Calculated properties

r2SCAN gives the point defect Ag_Al in alpha-Al2O3 (net spin 2 μB at charge 0 and 1 μB at charge -1) a total mass-weighted distortion ΔQ (0/-1) of 1.79 amu^½ Å and a maximum displacement of any atom between the q = 0 and q = -1 geometries of 0.13 Å.